B2CTe (R3m) was studied in optB86b-vdW, where its density of electronic states g(E) within roughly 0.2 eV on either side of the Fermi level equals 0.218 states/eV per atom and its ⟨v_F⟩ equals 7.071 10⁵ m/s.
the (111) Mn surface (Fm-3m) (14.0 Å film) was studied in GGA-PBEsol (remark: doubtful), where its density of electronic states g(E) within roughly 0.2 eV on either side of the Fermi level equals 1.225 states/eV per atom.
the (010) Ni2GeSi surface (Pmc2_1) (11.2 Å film) was studied in GGA-PBE, where its density of electronic states g(E) within roughly 0.2 eV on either side of the Fermi level equals 0.500 states/eV per atom.
TiZrSe4 (P2/m) was studied in vdW-DF-cx, where its density of electronic states g(E) within roughly 0.2 eV on either side of the Fermi level equals 0.198 states/eV per atom.
TiNbRu2 (Fm-3m) was studied in GGA-PBEsol (remark: doubtful), where its density of electronic states g(E) within roughly 0.2 eV on either side of the Fermi level equals 0.844 states/eV per atom.
Within GGA-PBE, the (100) CaBe2Ge2-type Ni2LaAs2 surface (8.4 Å film) is found to have a density of electronic states g(E) within roughly 0.2 eV on either side of the Fermi level of 0.668 states/eV per atom.
Within GGA-PBE, the (100) NiPtGeSi surface (Pmn2_1) (5.2 Å film) is found to have a density of electronic states g(E) within roughly 0.2 eV on either side of the Fermi level of 0.460 states/eV per atom.
the (11-20) VTaN2 surface (P-6m2) (7.1 Å film) was studied in GGA-PBEsol, where its density of electronic states g(E) within roughly 0.2 eV on either side of the Fermi level equals 0.413 states/eV per atom and its spin polarization near the Fermi level equals -9.06 %.
the (111) Ru2P surface (Fm-3m) (12.7 Å film) was studied in r2SCAN+rVV10, where its density of electronic states g(E) within roughly 0.2 eV on either side of the Fermi level equals 1.221 states/eV per atom.
the (11-20) Sn2NaAs2 surface (R-3m) (8.1 Å film) was studied in GGA-PBE, where its density of electronic states g(E) within roughly 0.2 eV on either side of the Fermi level equals 0.593 states/eV per atom.
Within r²SCAN, NiAs-type VP is found to have a density of electronic states g(E) within roughly 0.2 eV on either side of the Fermi level of 0.625 states/eV per atom and a ⟨v_F⟩ of 2.397 10⁵ m/s.
Within optB88-vdW, the (111) fcc Co surface (8.1 Å film) is found to have a density of electronic states g(E) within roughly 0.2 eV on either side of the Fermi level of 0.845 states/eV per atom, a spin polarization near the Fermi level of -64.18 % and a maximum spin magnetic moment on a single atom of 1.693 μ_B.
Within GGA-PBE, the (110) surface of InLiO (P4/mmm) (10.4 Å film) is found to have a density of electronic states g(E) within roughly 0.2 eV on either side of the Fermi level of 0.171 states/eV per atom.
Within RPBE, the (10-10) Sn2CuCo surface (P-3m1) (10.3 Å film) is found to have a density of electronic states g(E) within roughly 0.2 eV on either side of the Fermi level of 0.744 states/eV per atom.
the (11-20) GaInTe2 surface (R-3m) (6.3 Å film) was studied in GGA-PBE, where its density of electronic states g(E) within roughly 0.2 eV on either side of the Fermi level equals 0.274 states/eV per atom.
Within LDA, the (111) surface of fluorite-type CoSi2 (Fm-3m) (9.3 Å film) is found to have a density of electronic states g(E) within roughly 0.2 eV on either side of the Fermi level of 0.714 states/eV per atom.
The (110) surface of bcc Fe (Im-3m) (9.9 Å film) was studied in GGA-PBE, where its density of electronic states g(E) within roughly 0.2 eV on either side of the Fermi level equals 1.159 states/eV per atom, its spin polarization near the Fermi level equals 20.26 % and its maximum spin magnetic moment on a single atom equals 2.476 μ_B.
Within optB86b-vdW, HfPtGe2 (Pmn21) is found to have a density of electronic states g(E) within roughly 0.2 eV on either side of the Fermi level of 0.367 states/eV per atom.
Within LDA, Si2CGe (P3m1) is found to have a density of electronic states g(E) within roughly 0.2 eV on either side of the Fermi level of 0.171 states/eV per atom.
Within GGA-PBE, the (0001) alpha-Zr surface (15.5 Å film) is found to have a density of electronic states g(E) within roughly 0.2 eV on either side of the Fermi level of 1.334 states/eV per atom.
Within r²SCAN, the (11-20) Au2PtIr surface (P-6m2) (5.5 Å film) is found to have a density of electronic states g(E) within roughly 0.2 eV on either side of the Fermi level of 0.947 states/eV per atom.
Within r²SCAN, PtZrSi2 (Pmc2_1) is found to have a density of electronic states g(E) within roughly 0.2 eV on either side of the Fermi level of 0.462 states/eV per atom.
Within GGA-PBE, the (100) Cu3Li surface (I4/mmm) (9.1 Å film) (remark: doubtful) is found to have a density of electronic states g(E) within roughly 0.2 eV on either side of the Fermi level of 0.274 states/eV per atom.
the (100) VTiO4 surface (I-4m2) (7.5 Å film) was studied in GGA-PBEsol, where its density of electronic states g(E) within roughly 0.2 eV on either side of the Fermi level equals 0.395 states/eV per atom, its spin polarization near the Fermi level equals 70.58 % and its maximum spin magnetic moment on a single atom equals 1.028 μ_B.
SnBa (Cmcm) was studied in GGA-PBE, where its density of electronic states g(E) within roughly 0.2 eV on either side of the Fermi level equals 0.402 states/eV per atom and its ⟨v_F⟩ equals 3.417 10⁵ m/s.
Within GGA-PBEsol, the (001) CrTa2Si6 surface (C222) (12.9 Å film) (remark: doubtful) is found to have a density of electronic states g(E) within roughly 0.2 eV on either side of the Fermi level of 0.607 states/eV per atom.
Within rev-vdW-DF2, a 2D slab of WNbS3Se (C2/m) (2 layers) is found to have a density of electronic states g(E) within roughly 0.2 eV on either side of the Fermi level of 0.565 states/eV per atom.
The (100) surface of ZrNb3 (Cmmm) (11.5 Å film) was studied in rev-vdW-DF2 (remark: doubtful), where its density of electronic states g(E) within roughly 0.2 eV on either side of the Fermi level equals 1.174 states/eV per atom.
Within GGA-PBE, the (100) NbTaN surface (P4/nmm) (4.7 Å film) is found to have a density of electronic states g(E) within roughly 0.2 eV on either side of the Fermi level of 0.795 states/eV per atom.
Within GGA-PBE, the (100) TiCuGe surface (Cmcm) (7.5 Å film) is found to have a density of electronic states g(E) within roughly 0.2 eV on either side of the Fermi level of 0.833 states/eV per atom.
the (010) C54-TiSi2 surface (6.2 Å film) was studied in revPBE, where its density of electronic states g(E) within roughly 0.2 eV on either side of the Fermi level equals 0.601 states/eV per atom.
Within r²SCAN, the (001) Nb5Te4 surface (I4/m) (5.4 Å film) is found to have a density of electronic states g(E) within roughly 0.2 eV on either side of the Fermi level of 0.705 states/eV per atom.